Calculated properties

Task: estimate the PET-OMat-S (machine-learned potential) result for ordered Mg₀.₇₅Zn₀.₂₅S₀.₂₅Te₀.₇₅ (R3m).
Answer: volume 30.2 Å^3/atom

Task: estimate the r²SCAN result for Ru3NiCo3 (R3m).
Answer: mean density of states in a window of roughly ±0.2 eV centred on E_F 1.102 states/eV per atom, near-E_F spin polarization -5.61 % and largest on-site spin moment 2.034 Bohr magnetons

Task: estimate the HSE06+D3 result for SNF3 (Pnma) (at 6 GPa).
Answer: calculated smallest direct gap 6.455 eV

Task: estimate the r2SCAN+rVV10 result for Fe₂Sb₃ (R3̄c) (biaxial ε_∥ = +1.5%, (0001) plane) (remark: doubtful).
Answer: volume 21.0 Å^3/atom

Task: estimate the r²SCAN result for Mn₃AuN (P4̄m2) (biaxial ε_∥ = +3%, (110) plane).
Answer: magnetization M 0.00 μ_B/atom

Q: What does Hartree-Fock give for TlHF₂ (P6₃/mmc)?
A: The volume is 22.5 Å^3/atom.

Q: What does PBEsol+D3 give for ordered Cd₀.₆Hg₀.₄S₀.₆Te₀.₄ (I4̄m2)?
A: The E_f is -0.35 eV per atom.

Task: estimate the GGA-PBEsol result for InGaNSb (Pmmm).
Answer: E_f 0.87 eV per atom

Task: estimate the r²SCAN result for ordered TiCo₂In₀.₅Al₀.₅ (P4/mmm) (remark: doubtful).
Answer: mean density of states in a window of roughly ±0.2 eV centred on E_F 0.309 states/eV per atom, near-E_F spin polarization 90.45 % and largest on-site spin moment 0.944 Bohr magnetons

Task: estimate the PBEsol+DMFT result for Co₂PdPtFe₈ (C2/m).
Answer: maximum dynamically screened moment of a d shell in the paramagnetic state 2.153 Bohr magnetons and largest instantaneous d-electron local moment 2.549 Bohr magnetons

Q: What does OFR2 give for Cu₃In₂Sb (P4/mmm)?
A: The E_f is 0.23 eV per atom.

Task: estimate the r²SCAN result for Sr2UZnO6 (Fm-3m).
Answer: shear modulus (VRH average) 50.89 GPa, Young's modulus E in the Hill approximation 135.1 GPa, c11 199.2 GPa, c12 95.31 GPa and c44 50.22 GPa